crystal & space group & functional & remark & formation energy [eV per atom] \\
\hline
HfV$_{3}$O$_{8}$ & C222 & PBEsol & - & -2.68 \\
ordered GeS$_{0.2}$Se$_{0.2}$Te$_{0.6}$ & I4mm & PET-OMAD-S (machine-learned potential) & - & -0.13 \\
Sc$_{6}$Co$_{6}$NiAl$_{16}$ & Fm$\bar{3}$m & PBE & - & -0.57 \\
Au$_{2}$ZnSnSe$_{4}$ & Aem2 & LDA & doubtful: it includes the strain energy of another functional's geometry & -0.03 \\